Computed values

According to HSE06, ZnPtRhNb [I-4m2] has a density of states within about 0.2 eV of the Fermi level of 0.186 states/eV per atom and a mean Fermi velocity of 3.708 10⁵ m/s. At the SCAN level, CuZr2Y [P4mm] shows a density of states within about 0.2 eV of the Fermi level of 0.943 states/eV per atom and a mean Fermi velocity of 2.487 10⁵ m/s. At the WC level, Ru4CrNb3 [Im-3m] shows a density of states within about 0.2 eV of the Fermi level of 0.874 states/eV per atom, a spin polarisation near the Fermi level of 32.80 % and a largest spin moment on one atom of 2.822 μB. At the LDA level, Sn4NiPd [R-3m] shows a density of states within about 0.2 eV of the Fermi level of 0.405 states/eV per atom. According to PBEsol+SOC, PbCuSeTe [Pmn2_1] has a density of states within about 0.2 eV of the Fermi level of 0.525 states/eV per atom. According to MN15-L, ScAgSn [P63mc] has a density of states within about 0.2 eV of the Fermi level of 0.215 states/eV per atom. At the HSE06 level, CdZnSn [P63mc] (on the lattice of MgZnSn) shows a density of states within about 0.2 eV of the Fermi level of 0.328 states/eV per atom. According to MGGAC, Al3Zn2Y [P6/mmm] has a density of states within about 0.2 eV of the Fermi level of 0.385 states/eV per atom. At the PBEsol level, Cu3Pt2 [R-3m] ((0001) biaxial strain, ε = +1.2%) shows a density of states within about 0.2 eV of the Fermi level of 0.386 states/eV per atom, an energy relative to the unstrained cell of 4.416 meV/atom and a mean in-plane stress, positive in tension of 4.317 GPa. According to optB88-vdW, Li2Si [R-3m] has a density of states within about 0.2 eV of the Fermi level of 0.188 states/eV per atom. According to PBEsol, K2CuCl [Cmcm] has a density of states within about 0.2 eV of the Fermi level of 0.223 states/eV per atom, a shear modulus (Hill average) of 8.06 GPa, a Young's modulus (Hill average) of 20.25 GPa, a Poisson's ratio (Hill average) of 0.256, a longitudinal speed of sound in a polycrystal of 3.245 km/s and a transverse speed of sound in a polycrystal of 1.858 km/s. According to HSE12s, YHfAg4 [Cmmm] has a density of states within about 0.2 eV of the Fermi level of 0.252 states/eV per atom. According to N12, CuPdHfGe2 [I-4m2] has a density of states within about 0.2 eV of the Fermi level of 0.269 states/eV per atom. At the rev-vdW-DF2 level, MgCu2Zn3 [P6/mmm] shows a density of states within about 0.2 eV of the Fermi level of 0.277 states/eV per atom. At the r2SCAN level, Al3AgCu2 [P4/mmm] shows a density of states within about 0.2 eV of the Fermi level of 0.313 states/eV per atom, a Drude plasma energy (mean over directions) of 7.401 eV, a Drude plasma energy (in the basal plane) of 7.432 eV, a resistivity times mean free path, ρλ (mean over directions) of 9.298 10⁻¹⁶ Ω m² and a resistivity times mean free path, ρλ (in the basal plane) of 9.115 10⁻¹⁶ Ω m². According to HSE06, Ga2In2NSb3 [P3m1] (shear strain of +2.4% between the [11-20] and [0001] directions) has a density of states within about 0.2 eV of the Fermi level of 0.112 states/eV per atom, an energy relative to the unstrained cell of 1.191 meV/atom and a shear stress of 0.593 GPa.